{"formula": "substrate-free ZrO2 film 8 cation layers thick, cut parallel to the (011) plane of the monoclinic P21/c crystal", "case": "with 4 adsorbed H2O per face in a 38 Å² surface unit cell", "xc": "PBEsol on r2SCAN+rVV10 geometries", "remark": "the same calculation in r2SCAN+rVV10 missed its lab check", "surface energy γ (mean of both faces, relative to the crystal and free H2O at 0 K) [J m-2]": -0.58, "E_ads per H2O on the clean slab (negative if exothermic) [eV]": -1.226}
{"formula": "substrate-free HfO2 film 5 cation layers thick, cut parallel to the (-111) plane of the monoclinic P21/c crystal", "case": "4 × (O → 2 F) per face per cell, cell area 44 Å²", "xc": "LDA on r2SCAN+rVV10 geometries", "remark": "not checked against measurements", "surface energy γ (mean of both faces, relative to the crystal and free HF and H2O at 0 K) [J m-2]": -1.12, "ΔE vs. bulk m-phase (P21/c) and free HF and H2O at 0 K [meV per cation]": -303.8, "reaction energy relative to the bare film per O replaced by 2 F, consuming HF and releasing H2O (negative if favorable) [eV]": -1.709, "absolute electrostatic potential energy difference between the vacuum regions on either side of the slab [eV]": 0.00}